Simulation summary

r2SCAN meta-GGA predicts that Ni5Si2 (Cccm) has a cell volume per atom of 10.8 Å3/atom.